Compound, System, Functional, Remark, Thermodynamic threshold (T = 0 K) [eV]
gas-phase dissociative ionization e⁻ + YCl2(OEt) → YCl(OEt)⁺ + Cl + 2 e⁻, -, r2SCAN-D4//ωB97X-D3(BJ), not checked against measurements, 11.15
ReH⁺ + H + 2e⁻ channel in electron ionization of gaseous ReH₂, -, PBE0-D3(BJ)//ωB97X-D3(BJ), not checked against measurements; a ground state's spin is unsure, 9.97
Br-loss channel forming SbH⁻ in DEA to gaseous SbHBr, -, CCSD(T)//ωB97X-D3(BJ), not checked against measurements, 1.31
gas-phase ion-pair dissociation e⁻ + (COF)₂ → CFCFO⁺ + O⁻ + e⁻, parent molecule: oxalyl fluoride, PBE0-D3(BJ)//ωB97X-D3(BJ), not checked against measurements, 16.56
gas-phase reaction e + BCl(OH)₂ → OH⁺ + BCl(OH) + 2e, -, B2GP-PLYP-D3(BJ)//ωB97X-D3(BJ), not checked against measurements, 19.16
the gas-phase dissociative ionization e⁻ + SbH(NHMe)2 → Sb(NHMe)2 + H⁺ + 2 e⁻, -, CCSD(T)//ωB97X-D3(BJ), not checked against measurements, 16.36
gas-phase ion-pair formation e⁻ + SiHMe(OEt) → SiHMe⁻ + OEt⁺ (rearranged) + e⁻, -, PBE0-D3(BJ)//ωB97X-D3(BJ), not checked against measurements, 9.30
the gas-phase ion-pair formation e⁻ + GeCl2(NEt2) → GeCl2⁻ + NEt2⁺ (rearranged) + e⁻, -, PBE0-D3(BJ)//ωB97X-D3(BJ), not checked against measurements, 4.92
the gas-phase dissociative ionization e⁻ + GaHMeCl → GaHMe + Cl⁺ + 2 e⁻, -, r2SCAN-D4//ωB97X-D3(BJ), not checked against measurements, 17.65
gas-phase ion-pair formation e⁻ + AlEtCl → AlEt⁺ + Cl⁻ + e⁻, -, B2GP-PLYP-D3(BJ)//ωB97X-D3(BJ), not checked against measurements, 7.55
gas-phase ion-pair formation e⁻ + MoO2Cl(OEt) → MoO2(OEt)⁺ + Cl⁻ + e⁻, -, r2SCAN-D4//ωB97X-D3(BJ), not checked against measurements, 9.23
gas-phase dissociative ionization e⁻ + SiEt2Cl2 → SiEt2Cl⁺ + Cl + 2 e⁻, -, CCSD(T)//ωB97X-D3(BJ), not checked against measurements, 11.51